DFT results

* N-on-O substitutional defect near the amorphous HfO₂/amorphous InGa₃Zn₂O₈ heterointerface, layer: amorphous InGa₃Zn₂O₈, distance from interface 1: 2.3 Å, bonded atoms: 2 Ga + 1 In: HISS (remark: one site in one model; the glass itself may hold the carrier; includes a wider rearrangement of the stack; not converged with the cell's size; the same calculation in HSE06 missed its lab check) transition level above valence band of amorphous InGa3Zn2O8 (0/-1) 3.49 eV
* substitutional nitrogen (N_O) with additional hydrogen near the a-Al₂O₃/a-InGa₃Zn₂O₈ heterointerface, 2.5 Å into the a-InGa₃Zn₂O₈ from interface 1: HISS (remark: one site in one model; a metastable level in HSE06; the passivant doesn't stay bonded at the defect; includes a wider rearrangement of the stack; an unsure charge correction; the same calculation in HSE06 missed its lab check) transition level above valence band of amorphous InGa3Zn2O8 (+6/+5) 2.77 eV, transition level above valence band of amorphous InGa3Zn2O8 (+5/+4) 2.53 eV